Simulation summary

* Al(C2H5)3 adsorbed on Al/Sc-terminated Al3Sc(111) precovered with 2.5 (MeCp) per nm², 2.03 nm² cell: rev-vdW-DF2 (remark: the surface itself rearranges; may include a further rebuilding of the surface) largest Al-C bond length inside the adsorbate 2.00 Å, longest C-C bond length in the adsorbate 1.54 Å
* the product complex of the gas-phase protolysis RhF6 + (CH3)3CNH2 → Rh((CH3)3CNH)F5 + HF, quartet: ωB97X-D3(BJ) entropy relative to the separated reactants at 298 K and 1 bar -135.1 J/(mol K), overall charge on the first reactant's atoms by Hirshfeld (stockholder) partitioning -0.46 e, total spin population on the atoms of the first reactant 2.04
* wurtzite zinc oxide (#186), complex of a Sn substitutional on Zn and a Mg substitutional on Zn, charge +1, spin 1/2, about Cs symmetry, nucleus: O with 1 Sn at 2.03 Å and 3 Zn at 2.04 Å, 2.03 Å from the atom with the most spin: HSE06 hybrid DFT (remark: probably depends on the cell's size) smallest-magnitude principal value of the ¹⁷O hyperfine tensor -141 MHz, intermediate-magnitude principal value of the ¹⁷O hyperfine tensor -141 MHz, ¹⁷O A-tensor eigenvalue of largest magnitude -172 MHz, core correction A_1c to the ¹⁷O Fermi-contact hyperfine coupling 4.77 MHz
* amorphous As2Se3, one He atom, at one cell's bottleneck, centred 2.47 Å from the nearest atom of the undisturbed glass, closest contact He to As 2.77 Å: r2SCAN+rVV10 (remark: a learned potential made the glass) length of the activated jump 6.0 Å, maximum net displacement of a glass atom in the jump over the barrier 0.3 Å, ΔE‡ for that one hop from the shallower to the deeper site (coarser settings) 0.08 eV, single-hop migration barrier from the deeper site (coarser settings) 0.28 eV
* diffusion of S along the Cu(111)–α-quartz SiO2(0001) coincidence boundary, SiO2 being O-terminated, matched at 4:1 surface cells, rotated by 0°, SiO2 strained by 2.8% and 2.8%: r2SCAN meta-GGA (remark: this method missed its lab check; an idealized interface) energy difference between substitutional S and the most stable state of S there 0.00 eV, ΔE(S_Cu–V_Cu) vs. the lowest-energy S configuration there 0.00 eV, energy of the S interstitial/interstitialcy relative to the lowest-energy S configuration there 0.40 eV
* ScAl (#221), freestanding 1.18-nm-thick (100)-oriented thin film, 7 atomic layers, both faces Al-terminated, 300 K, current along [010]: PBEsol on rescaled r2SCAN geometries (remark: not checked against measurements) ballistic conductance per unit width G/W 5.48 G₀/nm, ballistic Landauer conductance per cross-sectional area G/A 0.362 ×10¹⁵ S/m², ballistic conductance per unit area normalised by its bulk value 0.974, conductivity relative to bulk at the same constant relaxation time 1.08
* Ta4N5 (#87), Rh hopping between interstitial positions: r2SCAN meta-GGA net Bader charge of the Rh atom in the transition state -0.04 e, local magnetic moment on Rh in the transition state 0 μ_B, transition-state relaxation volume 16.9 Å3, shortest Rh–N separation in the transition-state geometry 2.00 Å
* amorphous In-Ga-Zn-O (In:Ga:Zn = 5:1:3), O atom (bonded to 3 In and 1 Zn; 2.53 Å from the defect) at an O vacancy (charge 0; the missing O was bonded to 3 In and 1 Zn; nearest metals Zn at 1.7 Å, In at 2.0 Å, In at 2.2 Å, In at 2.8 Å and Zn at 3.0 Å): r2SCAN meta-GGA (remark: not checked against measurements; a learned potential made the glass; it may ionize in a larger cell; with the core hole its sign may differ) O 1s BE shift (initial state only) vs. mean O BE of the defect-free film 0.47 eV, change in the atom's initial-state O 1s binding energy on introducing the defect 0.00 eV
* bare Ru(0001), band of the C-H stretch of CH bonded to two C and Ru (the higher in wavenumber of 2 such; 5 modes per cell) at the reacting site after the step RuCp2 → Ru(C5H5)* + C5H5*, 1.0 nm² cell: rev-vdW-DF2 (remark: the product may have lower forms) mean length of the bonds involved in the stretch 1.089 Å
* MoCl5(ads) on Al-precovered Mo(110) with an Al areal density of 14.3 × 10^14 cm⁻², 1.12 nm² cell: optB88-vdW//rev-vdW-DF2 (remark: the same calculation in rev-vdW-DF2 missed its lab check on clean surfaces; it may split as it lands; an adsorbed state may be short-lived) change in E_ads with respect to the pristine surface (positive = less strongly bound) 1.92 eV
* intermediate of the gas-phase ligand exchange MoOF4 + Al(N(CH3)2)3 → MoO(N(CH3)2)F3 + Al(N(CH3)2)2F, singlet, with both the old and the new bonds: r2SCAN-D4//ωB97X-D3(BJ) (remark: not checked against measurements) relative enthalpy at 298 K (vs. separated reactants) -181.1 kJ mol⁻¹
* amorphous In-Ga-Zn oxide (In:Ga:Zn = 4:1:1), O atom (bonded to 4 In; to 3 In without the defect; 3.14 Å from the defect) at interstitial H (charge +1; as a hydroxyl; nearest metals Ga at 2.7 Å, In at 2.7 Å, In at 2.8 Å, In at 2.9 Å and In at 3.0 Å): LAK on r2SCAN geometries (remark: such values missed their lab check; a learned potential made the glass; includes a lasting rearrangement of the glass) ¹⁷O NMR quadrupolar coupling parameter C_Q 2.25 MHz
* amorphous In-Ga-Zn oxide (In:Ga:Zn = 1:1:2), O atom (bonded to 1 In and 3 Zn at 1.93 to 2.13 Å), defect-free, quenched sample 7: r2SCAN meta-GGA (remark: such values missed their lab check; a learned potential made the glass) ¹⁷O NMR quadrupolar coupling parameter C_Q 2.07 MHz, electric field gradient asymmetry parameter 0.47
* Na/Cu(111) (single adatom): r2SCAN+rVV10 (remark: this method missed its lab check on metal adatoms) adatom binding energy relative to the free atom (negative = bound) -2.282 eV
* c-silicon, complex of a substitutional S atom and a substitutional Pt atom, charge -1, spin 1/2, about Cs symmetry, nucleus: Si with 4 Si at 2.36 to 2.37 Å, 3.83 Å from the atom with the most spin, mean of 2 alike: PBEsol on HSE06 geometries (remark: this charge is never the stable one; the isotropic part lacks core polarization) isotropic HFCC of ²⁹Si -34.2 MHz, silicon-29 dipolar hyperfine coupling constant (A∥ − A_iso)/2 -3.00 MHz
* titanium disilicide (TiSi2) (#63), Zr solute, rich limits set by the pure elements or spontaneous vacancies, ignoring other compounds: optB86b-vdW on r2SCAN geometries (remark: the same calculation in r2SCAN missed its lab check; this route is in doubt) activation energy for Ti-vacancy-mediated diffusion at equilibrium under Ti-rich conditions, referenced to the most stable site 8.09 eV, equilibrium activation energy Q for diffusion via Ti vacancies in the Si-rich limit, measured from its lowest-energy site 6.39 eV
* the reaction Si3H8* → SiH3SiH2SiH2* + H* on Ru/Si-terminated CsCl-type RuSi(110) precovered with 3.1 PF3 per nm², 0.97 nm² cell: r2SCAN+rVV10//rev-vdW-DF2 (remark: the same calculation in rev-vdW-DF2 missed its lab check on clean surfaces' barriers; the top lies below the separated reactants or products) E_TS relative to the gas-phase reactant -2.68 eV, coverage-induced shift of the transition-state energy from its clean-surface value, both relative to the gas phase 0.78 eV
* wet-etch step in which H3PO4 in water breaks the Si-O bond of the SiO2 cluster model Si(OH)F2-OSiH3, 6 further explicit waters, etchant at 1 mol/L, associative path: LC-ωPBE-D3(BJ)/SMD//B3LYP-D4 (remark: this method missed its lab check; the change with temperature is unreliable) base-10 logarithm of the per-bond Eyring rate in s⁻¹ at 80 °C and an etchant concentration of 1 mol L⁻¹ 3.2, base-10 logarithm of the per-bond Eyring rate in s⁻¹ at 160 °C and an etchant concentration of 1 mol L⁻¹ 2.9
* aqueous cleavage of the Sn-O bond of Sn(CH3)2(OH)-OSn(OH)2CH3 (a cluster model of a tin-oxo resist) by OH⁻, 3 further explicit waters, etchant at 1 mol/L, hydrolysis: LC-ωPBE-D3(BJ)/SMD//B3LYP-D4 (remark: this method missed its lab check; the change with temperature is unreliable; rough, as its top isn't a saddle; the metal has fewer neighbors than in many solids, so may react far more easily than its film; the metal may hold too few waters; ωB97M-V's barriers on metals are below measured ones; forms with a further bridge, which can be much lower, were left out) base-10 logarithm of the per-bond Eyring rate in s⁻¹ at 80 °C and an etchant concentration of 1 mol L⁻¹ 10.9
* α-cristobalite SiO2(101) slab bearing 4.9 single silanols (≡Si-OH) per square nanometer of surface, band of the bend of OH bonded to Si (mixed with the Si-O stretch of OH bonded to Si; motion of the slab's own bonds; the lower in wavenumber of 2 such; 4 modes per cell) at the reacting site before the step O-MoOCl3* + NH3 → O-MoOCl2(NH2)* + HCl (earlier: MoOCl4 binds at O-H and loses Cl as HCl), 1.6 nm² cell: r2SCAN+rVV10 (remark: such values missed their lab check in r2SCAN+rVV10) lower end of the band's harmonic frequency range 865 cm^-1, highest harmonic frequency in the band 906 cm^-1, ω_harm for an E-field along the surface normal 902 cm^-1, band position (harmonic, electric vector parallel to the surface) 881 cm^-1
* reaction RhCp(CO)2* → Rh(cyclo[CCHCHCHCH])(CO)2* + H* on Rh(211) precovered with 1.7 (Cp) per nm², 1.78 nm² cell: RPBE//rev-vdW-DF2 (remark: the layer rearranges into a higher form than its reference, and a lower one may exist; an adsorbate's ring lies on the surface, and has nearly left its metal; the search may have missed a lower arrangement of the layer; the barrier may be too low, as DFT didn't follow the whole path; DFT didn't follow the whole path; the saddle is mainly another motion than the bond's breaking) reaction barrier measured from the adsorbed reactant 0.78 eV
* TS1 of the acid hydrolysis, with H3O⁺ in aqueous solution, of the Si-O bond linking Si(OSiH3)F2 and OSiH3 in a SiO2 cluster model, no further explicit waters, etchant at 1 mol/L, associative path; at this point: Si-O forms and H transfer: B3LYP-D4/C-PCM silicon–oxygen separation along the bond to the leaving group 1.723 Å, imaginary frequency magnitude 146 cm^-1, Si-O distance (forming bond) 2.322 Å, ∠(forming bond, bond to LG) 73 °
* Al–Cl bond cleavage in surface-bound Al(N(CH3)2)3Cl, giving adsorbed Al(N(CH3)2)3 and adsorbed Cl, on Al-terminated D023 ZrAl3(110): rev-vdW-DF2 aluminum-chlorine distance in the activated complex (bond being broken) 2.81 Å, transition-state imaginary-mode wavenumber with immobile slab atoms, sign dropped 76 cm^-1, net charge on the adsorbate at the saddle point (Bader partitioning) -1.31 e, ΔE_ZPE‡ for the forward reaction -0.06 eV
* a-Si3N4 surface model with 4.3 NH2 sites and 4.3 NH sites per nm², etch step (*N)3Si(OH) + H2O(g) → (*N)2Si(OH)2 + *NH (H2O breaking the Si-N back bond), at the Si that starts bonded to O at 1.65, N at 1.73, N at 1.78 and N at 1.79 Å, whose 1.79 Å bond breaks, 1.16 nm² cell: r2SCAN+rVV10 (remark: its edge-sharing tetrahedra may be unusually reactive; one patch of a glass that a learned potential made; one site of one small amorphous model; the surface is metastable, as it has a lower form) ΔZPE of reaction, from isolated reactants to product 0.14 eV